Computed values

| Crystal | Space group | Case | Functional | Remark | Result |
|---|---|---|---|---|---|
| CuSiS2Se | C2/m | +2.4% isotropic strain within the (001) plane | rev-vdW-DF2 | - | density of states within about 0.2 eV of the Fermi energy 0.611 states/eV per atom; strain energy per atom 5.794 meV/atom; mean in-plane stress σ_∥ (positive = tensile) 1.837 GPa |
| TiVN2 | R-3m | [11-20] axis strained uniaxially by +2.4% | r²SCAN+rVV10 | - | density of states within about 0.2 eV of the Fermi energy 0.548 states/eV per atom; average Fermi velocity 4.465 10⁵ m/s |
| TaRh | P4/nmm | - | SCAN+rVV10 | - | density of states within about 0.2 eV of the Fermi energy 0.809 states/eV per atom; average Fermi velocity 4.157 10⁵ m/s |
| TiTa2SnC4 | R3m | - | r2SCAN | - | density of states within about 0.2 eV of the Fermi energy 0.143 states/eV per atom |
| La2Ag2AlInGa4 | Pmm2 | - | r²SCAN+rVV10+SOC | - | density of states within about 0.2 eV of the Fermi energy 0.270 states/eV per atom |
| CaRh2S6 | P-31m | - | HSE06 | - | density of states within about 0.2 eV of the Fermi energy 0.335 states/eV per atom |
| Ba2MoWO6 | Fm-3m | - | r2SCAN | - | density of states within about 0.2 eV of the Fermi energy 0.153 states/eV per atom; DOS spin polarization near E_F -91.99 %; arithmetic mean of the Voigt and Reuss shear moduli 92.16 GPa; E_VRH 235.6 GPa; C11 329.9 GPa; C12 100.5 GPa |
| PbSiGe6 | I-4 | -1.5% isotropic strain within the (110) plane | PBEsol | - | density of states within about 0.2 eV of the Fermi energy 0.033 states/eV per atom; strain energy per atom 4.786 meV/atom; mean in-plane stress σ_∥ (positive = tensile) -2.104 GPa |
| Co3CuAl4 | Pmmm | - | MS-PBEl | - | density of states within about 0.2 eV of the Fermi energy 0.283 states/eV per atom; DOS spin polarization near E_F 16.11 %; max. atomic spin moment m_s 0.914 μB |
| V5S4 | I4/m | -1.2% isotropic strain within the (100) plane | TASK | - | density of states within about 0.2 eV of the Fermi energy 0.549 states/eV per atom |
| Pt4NiAl2Ru3 | Amm2 | fixed Pt4NiAl2Co3 cell | HSE06 | - | density of states within about 0.2 eV of the Fermi energy 0.657 states/eV per atom |
| Hf2PdN | Cmcm | +3% uniaxial strain along [100] | r2SCAN | - | density of states within about 0.2 eV of the Fermi energy 0.577 states/eV per atom; strain energy per atom 9.458 meV/atom; uniaxial stress (+ tensile, − compressive) 7.051 GPa |
| Pd8Li | I4/mmm | fixed Pd8Cu cell | PBEsol+SOC | - | density of states within about 0.2 eV of the Fermi energy 1.344 states/eV per atom |
| CoNi2 | P-3m1 | - | WC | - | density of states within about 0.2 eV of the Fermi energy 1.162 states/eV per atom; average Fermi velocity 3.150 10⁵ m/s; DOS spin polarization near E_F -73.42 %; max. atomic spin moment m_s 1.760 μB |
| Pt3Ag2Cu2 | C2/m | - | HSE06 | - | density of states within about 0.2 eV of the Fermi energy 0.301 states/eV per atom |
| SrCuGe | P63/mmc | - | r2SCAN | - | density of states within about 0.2 eV of the Fermi energy 0.732 states/eV per atom; arithmetic mean of the Voigt and Reuss shear moduli 29.05 GPa; E_VRH 74.81 GPa; C11 108.8 GPa; C12 62.19 GPa; C13 27.52 GPa |
| YInOTe2 | P4/nmm | - | r2SCAN | - | density of states within about 0.2 eV of the Fermi energy 0.374 states/eV per atom; arithmetic mean of the Voigt and Reuss shear moduli 17.27 GPa; E_VRH 45.11 GPa; C11 88.23 GPa; C12 67.40 GPa; C13 15.48 GPa |
| MoRu2Co | Pmm2 | - | SOGGA | - | density of states within about 0.2 eV of the Fermi energy 0.849 states/eV per atom |
| Pt3Cu4 | R3m | - | LDA (VWN) | - | density of states within about 0.2 eV of the Fermi energy 0.509 states/eV per atom |
| UPt2Sn | P63/mmc | - | HSE06 | - | density of states within about 0.2 eV of the Fermi energy 0.619 states/eV per atom; DOS spin polarization near E_F 13.03 %; max. atomic spin moment m_s 1.971 μB |
| TaCr2C2 | R-3m | - | r2SCAN | - | density of states within about 0.2 eV of the Fermi energy 0.925 states/eV per atom |
| Hf6CoSe2 | P-62m | - | HSE06 | - | density of states within about 0.2 eV of the Fermi energy 0.401 states/eV per atom |
| AuNiP | P4/nmm | - | WC | - | density of states within about 0.2 eV of the Fermi energy 0.675 states/eV per atom |
| Cd2PtSn | Cmc21 | +1% strain along [001], no Poisson relaxation | r2SCAN | - | density of states within about 0.2 eV of the Fermi energy 0.330 states/eV per atom; strain energy per atom 0.634 meV/atom; uniaxial stress (+ tensile, − compressive) 1.269 GPa |
| Cu2NiSn3 | Cmmm | - | HSE06 | - | density of states within about 0.2 eV of the Fermi energy 0.312 states/eV per atom |
| Ba2SrRuSe6 | R-3 | - | TM | - | density of states within about 0.2 eV of the Fermi energy 0.649 states/eV per atom; DOS spin polarization near E_F -1.72 %; max. atomic spin moment m_s 1.344 μB |
| IrGa | P21/c | - | r²SCAN+D3(BJ) | - | density of states within about 0.2 eV of the Fermi energy 0.515 states/eV per atom |
| Ir7In | Fm-3m | fixed Pt7In cell | LDA | doubtful | density of states within about 0.2 eV of the Fermi energy 0.895 states/eV per atom |
| Y4AuZn | P4/mmm | - | r2SCAN | - | density of states within about 0.2 eV of the Fermi energy 1.280 states/eV per atom |
| MnFe2Pt2Ni5 | P4mm | - | optB88-vdW | - | density of states within about 0.2 eV of the Fermi energy 1.330 states/eV per atom; DOS spin polarization near E_F -34.09 %; max. atomic spin moment m_s 3.151 μB |
| Zr2NbSb | P4/mmm | - | PBEsol | - | density of states within about 0.2 eV of the Fermi energy 0.600 states/eV per atom; average Fermi velocity 4.100 10⁵ m/s |
| Sc2Ir3Pb2 | R3m | - | r²SCAN+SOC | - | density of states within about 0.2 eV of the Fermi energy 0.342 states/eV per atom |